Simulation summary

Q: What does r²SCAN ΔSCF give for an O atom (neighbours Ga at 1.81 Å (which has 4 O), Zn at 1.96 Å (4 O), In at 2.00 Å (4 O); 2.56 Å from the defect) at an O vacancy (charge +2; the missing O was bonded to 2 In and 1 Zn; nearest metals In at 2.0 Å, In at 2.1 Å, Zn at 2.8 Å, Zn at 3.5 Å and Ga at 3.6 Å) in amorphous InGaZnO4 (remark: not checked against measurements; a learned potential made the glass; includes a lasting rearrangement of the glass; without the cell's charged background, about 0.2 eV higher per unit of positive charge)?
A: The E_B(O 1s) − ⟨E_B(O 1s, defect-free film)⟩ is 0.31 eV.